Simulation summary

GGA-PBEsol run on orthorhombic AlBAs₂ (I2₁2₁2₁), neutral As-site vacancy (site 3 of 3), 32-atom cell finished: net spin magnetisation per cell = 0.998 μ_B, largest local magnetic moment (spin contribution) = 0.135 μ_B